Calculated properties

Task: estimate the r2SCAN+rVV10 with HSE06 band edges result for Li3As(0001) [P63/mmc]/GeTe(111) [Fm-3m].
Answer: valence-band edge of Li3As above that of GeTe -0.260 eV and conduction-band edge of Li3As above that of GeTe 0.541 eV

Task: estimate the r2SCAN+rVV10 with HSE06 band edges result for CdTe(100) [F-43m]/BaTe2(112) [I4/mcm].
Answer: valence-band edge of CdTe above that of BaTe2 -0.498 eV and conduction-band edge of CdTe above that of BaTe2 -0.286 eV